First-principles data

crystal  symmetry  case  theory  remark  result
In4AlSb5  Cm  -  PET-OMAD-S (machine-learned potential)  -  ΔH_f -0.08 eV per atom
Ca2LiGe  F-43m, cubic  -  GGA-PBE  doubtful  Fermi velocity averaged over the Fermi surface 4.293 10⁵ m/s
potassium fluoride  Fm-3m, cubic  at 8 gigapascals  optB88-vdW  doubtful  harmonic mean of the directional hole effective masses 2.286 m₀
TiMoN2  P3m1, trigonal  -  LDA (VWN)  -  calculated energy band gap 0.00 eV